WC predicts that LaCdGa2Al4 (space group P4/mmm) (remark: doubtful: it includes the strain energy of another functional's geometry) has a formation energy of -0.22 eV/atom. hybrid DFT (HSE06) predicts that tetragonal MgIn2Se4 (space group P-42m, #111) has a computed widest gap near the Fermi level of 2.037 eV and a computed gap between filled and empty levels of 2.037 eV. DFT-PBEsol gives a neutral Ge vacancy (site 2 of 2) in GeSi2 (space group P2/m) (48-atom cell) a computed gap between filled and empty levels of 0.000 eV. DFT-PBEsol gives the point defect Ti_Ga (site 3 of 3) in rhombohedral Ga7AlAs8 (space group R3, #146) (1 in 14) a computed gap between filled and empty levels of 0.000 eV. r2SCAN+rVV10 gives Y4CoPd (space group C2/c) a volume of 24.7 Å³/atom. hybrid DFT (HSE06) gives the point defect Pb_Ag (site 2 of 2) in tetragonal Ag2SbAlTe4 (space group I-4, #82) (1 in 10) (remark: doubtful: it includes the strain energy of another functional's geometry) a substitution energy of 1.13 eV. DFT (r2SCAN) predicts that the point defect Al_Zn in cubic ZrAgZn2 (space group Fm-3m, #225) (1 in 16) has a density of states within about 0.4 eV of the Fermi level of 0.409 states/eV per atom. hybrid DFT (HSE06) gives Cd2HgS2Se (space group Cmc21) a computed band gap of 1.35 eV. DFT-PBEsol gives the (101) surface of tetragonal LuPb2 (space group I4/mmm, #139) (10.9 Å film) a surface energy of 0.76 J/m2. DFT-PBEsol predicts that the point defect La_Ba in triclinic Ba2N2At (space group P-1, #2) (1 in 12) has a substitution energy of -0.62 eV. PBEsol+D3(BJ) predicts that the point defect V_Ca× (13-fold site) in tetragonal SrCa3Zn2 (space group P4mm, #99) (24-atom cell) has a density of states within about 0.4 eV of the Fermi level of 0.920 states/eV per atom. DFT (r2SCAN) predicts that the (010) surface of orthorhombic HfSnGe2O8 (space group Cmmm, #65) (9.9 Å film) has an ionization potential of 7.35 eV. hybrid DFT (HSE06) predicts that the (100) surface of tetragonal Na3AuO2 (space group P42/mnm, #136) (9.7 Å film) has a mean distance to the nearest neighbour of 2.122 Å, a distance between the film's outermost nuclei of 9.582 Å and a shortest distance between two atoms of 1.965 Å. GAM gives rutile RuO2 a density of states within about 0.4 eV of the Fermi level of 0.705 states/eV per atom. DFT (r2SCAN) gives monoclinic CaZnTeO5 (space group C2/c, #15) a volume of 13.0 Å³/atom. SevenNet-l3i5 (machine-learned potential) predicts that tetragonal Pt2Ni5 (space group I4/mmm, #139) has an elastic constant C11 of 371.7 GPa, an elastic constant C12 of 160.2 GPa, an elastic constant C13 of 230.2 GPa, an elastic constant C33 of 263.1 GPa and an elastic constant C44 of -1.13 GPa.